Calculated properties

Crystal  Space group  Case  Method  Remark  Result
CH2CC on CN/Ru(0001) at a precoverage of 3.9 CN/nm²  -  1.02 nm² cell  rev-vdW-DF2  the layer rearranges into a higher form than its reference, and a lower one may exist  adsorbate net charge from Bader charge analysis -0.59 e; Δφ on adsorption -0.12 eV; highest harmonic vibrational frequency of the adsorbate 3103 1/cm
gaseous BaH2  -  name: barium dihydride  ωB97X-D3(BJ)  -  zero-point vibrational energy 0.164 eV
germanium  Fd-3m, #227  ordered substitutional alloy with Pb occupying 1/16 of the Ge sites, neutral Ge15Pb cell of symmetry F-43m  RPBE  -  mean lattice parameter ⟨a⟩ (host-cell basis) 5.908 Å
hydroxylated hexagonal La2O3(0001) surface at a coverage of 10.0 OH nm⁻²  -  surface O atom (bonded to 4 La; 3.4 Å below the adsorbate-free surface's top heavy atom) beside the adsorbed product of the step O-H* + MoO2Cl2 → O-MoO2Cl* + HCl, coverage 0.83 per nm²  r2SCAN ΔSCF on r2SCAN+rVV10 geometries  its lab check passed, but had no case like this; one of several forms of this termination; the surface is metastable, as it has a lower form; the product may have lower forms; a little less sure, as it converged slowly  O 1s core-level binding energy (CLBE, from the surface's pre-adsorption vacuum level, aligned to one measured peak) 531.52 eV
InGaZnO4 (amorphous)  -  Ga atom (bonded to 5 O; 3.86 Å from the defect) at an O vacancy (charge +2; the missing O was bonded to 1 In and 3 Zn; nearest metals Zn at 2.0 Å, In at 2.2 Å, Zn at 2.4 Å, Zn at 2.7 Å and Zn at 3.3 Å)  LAK on r2SCAN geometries  such values missed their lab check; a learned potential made the glass; includes a lasting rearrangement of the glass  ⁷¹Ga QCC (C_Q) 5.8 MHz
gaseous SiMe2(NEtMe)  -  name: (ethylmethylamido)dimethylsilicon  ωB97M-V without VV10//ωB97X-D3(BJ)  -  μ 1.05 D
halite-type Ga0.75Sc0.25N with yttrium replacing 4.17% of the host cations  -  stress-free, one quasi-random Ga34Sc12Y2N48 cell  DFT-PBEsol  not checked against measurements  lattice parameter a 4.325 Å
RuH(PF3)4(a) → RuH(PF3)3(a) + PF3(a) at the Al-terminated RuAl(100) surface  -  -  harmonic transition-state theory on RPBE//rev-vdW-DF2  an adsorbate has partly split  log10 of the reverse rate coefficient in s⁻¹ per surface site at 300 °C, for unit coverages of the reacting species -14.4
the reaction chd* → cyclo[CH2CHCHCHCHCH]* + H* on Si-terminated tetragonal WSi2(112)  -  chd: 1,3-cyclohexadiene  harmonic transition-state theory on rev-vdW-DF2  this method missed its lab check on barriers  decadic logarithm of the forward rate coefficient in s⁻¹ at 200 °C 0.7; decadic logarithm of the forward rate coefficient in s⁻¹ at 300 °C 3.0; decadic logarithm of the forward rate coefficient in s⁻¹ at 400 °C 4.7; log10 of the reverse rate coefficient in s⁻¹ per surface site at 300 °C, for unit coverages of the reacting species 2.7; log₁₀ of the surface reaction probability per collision from the gas phase at 300 °C 0.0
free pair of neutral beryllium and xenon atoms  -  lowest electronic state found, spin-unrestricted  scalar-relativistic MP2  unlike r2SCAN's  N↑ − N↓ at 0.45 Å separation 0.00; N↑ − N↓ at 0.9 Å separation 0.00; N↑ − N↓ at 1 Å separation 0.00; N↑ − N↓ at 1.1 Å separation 0.00; N↑ − N↓ at 1.6 Å separation 0.00
H_i defect in amorphous In-Ga-Zn oxide, cation ratio In:Ga:Zn = 4:1:1  -  -  HISS  a learned potential made the glass; not checked against measurements; some of its traps are shallow in r2SCAN, and may ionise in a larger cell  SD of the (+1/-1) CTL over sites 0.18 eV; std. dev. of ε(+1/-1) across sites, each charge state taken after any hop to lower energy 0.18 eV
α-cristobalite SiO2(101) terminated by 4.9 non-geminal single silanol groups per nm²  -  reaction O-SiMe2(NMe2)* + OH → O-SiMe2(NMeCH2)* + H2O (hydrogen abstraction by a radical; following O-H* + SiMe2(NMe2)2 → O-SiMe2(NMe2)* + HNMe2; the grafted Si is bonded to one O of the surface), 1.63 nm² cell  ωB97M-V//r2SCAN+rVV10 with a CCSD(T) cluster correction  not checked against measurements; no saddle was found  overall reaction barrier, maximum energy rise from any state to a subsequent state, including product desorption 0.21 eV